First-principles data

Within r²SCAN+rVV10, tetragonal (P42/nmc) Hf0.5Zr0.5O2 with Sm on 6.25% of the cation sites and compensating vacancies on 1.56% of the O sites (stress-free, one quasi-random Hf15Zr15Sm2O63 cell) (remark: the tetragonal cell is distorted, and is tetragonal only on average) is found to have an effective CN of Sm of 7.8, an average bond length of Sm of 2.373 Å, an effective CN of Hf of 6.5, an average bond length of Hf of 2.125 Å, an effective CN of Zr of 6.8 and an average bond length of Zr of 2.158 Å.
HfO2 in the tetragonal P42/nmc structure with Sm replacing 18.8% of the cations, charge-balanced by vacancies on 4.69% of the O sites (stress-free, one quasi-random Hf26Sm6O61 cell) was studied in r²SCAN+rVV10 (remark: the tetragonal cell is distorted, and is tetragonal only on average; nearer to cubic than to tetragonal), where its effective CN of Sm equals 7.4, its average bond length of Sm equals 2.381 Å, its effective CN of Hf equals 6.6, its average bond length of Hf equals 2.135 Å, its effective CN of O equals 3.4 and its average bond length of O equals 2.160 Å.
centrosymmetric orthorhombic (Pbcn) HfO2 with Sm dopants on 6.25% of the metal sites and dopant-compensating vacancies on 1.56% of the O sites (stress-free, one quasi-random Hf30Sm2O63 cell) was studied in r²SCAN+rVV10, where its effective CN of Sm equals 6.4, its average bond length of Sm equals 2.344 Å, its effective CN of Hf equals 5.7, its average bond length of Hf equals 2.078 Å, its effective CN of O equals 2.9 and its average bond length of O equals 2.085 Å.
Within r²SCAN+rVV10, Sm-substituted Pbca ZrO2 (antipolar orthorhombic), Sm/(all cations) = 18.8%, compensating O vacancy site fraction = 4.69% (stress-free, one quasi-random Zr26Sm6O61 cell) (remark: a more distorted form of the stress-free antipolar phase is lower) is found to have an effective CN of Sm of 6.9, an average bond length of Sm of 2.362 Å, an effective CN of Zr of 6.5, an average bond length of Zr of 2.139 Å, an effective CN of O of 3.3 and an average bond length of O of 2.163 Å.